Computed values

[PBE+D3(BJ)] Ta2W2Se5Te3 in P3m1, trigonal, -1.5% (0001) biaxial strain: lattice parameter a = 3.356 Å, lattice parameter c = 26.54 Å, density = 9.666 g/cc, mean NN distance = 2.631 Å, minimum first-shell coordination distance d_min of Se = 2.539 Å, longest Se–neighbour distance in the first coordination sphere = 2.580 Å
[DFT (PBEsol)] intermetallic AgCu3In2 in Amm2, orthorhombic: lattice parameter a = 4.580 Å, b-axis length = 4.604 Å, lattice parameter c = 8.862 Å, density = 9.386 g/cc, mean NN distance = 2.658 Å, minimum first-shell coordination distance d_min of Ag = 2.619 Å